DFT results

* MnFe2Pt3 (P4/mmm): vdW-DF-C09 (remark: not the ground state; doubtful: it includes the strain energy of another functional's geometry) formation energy per atom -0.11 eV per atom
* Mn₂Au₃Cu (P4/mmm, No. 123): r²SCAN formation energy per atom -0.24 eV per atom
* Ca₂CdI₆ (P3̄1m, No. 162): rVV10 formation energy per atom -1.64 eV per atom
* Au₄GeBi₂S (I4/mmm, No. 139): SevenNet-l3i5 (machine-learned potential) formation energy per atom 0.09 eV per atom
* W₃Rh₂Pt (P4/mmm, No. 123): SevenNet-0 (machine-learned potential) formation energy per atom -0.32 eV per atom
* HgGeS (P3m1, No. 156): LDA (remark: doubtful: it relaxed to a cell whose proportions differ from the given one's by over 8%) formation energy per atom -0.25 eV per atom
* ScZr₃N (Pm3̄m, No. 221): HSE formation energy per atom -0.76 eV per atom
* ZrCu₂Cd (Fm3̄m, No. 225): rMS-RPBEl formation energy per atom -0.19 eV per atom
* NbPtGe (P21/m): BEEF-vdW formation energy per atom -0.39 eV per atom
* LaAuSi (P63/mmc): MACE-MPA-0 (machine-learned potential) formation energy per atom -0.86 eV per atom
* Ba4Se2BrCl3 (Cm): r²SCAN formation energy per atom -2.65 eV per atom
* SrBiBS₄ (C2/m, No. 12): rev-vdW-DF2 (remark: doubtful: it includes the strain energy of another functional's geometry) formation energy per atom -1.03 eV per atom